Formula, Space group, Theory, Compression modulus [GPa]
YCo3Ga2, No. 191, r2SCAN, 131
Dy4SnTe3, No. 139, r²SCAN+rVV10, 68
D022-TiGa3, -, r2SCAN, 113
MnNi15Ge4, No. 123, r2SCAN, 207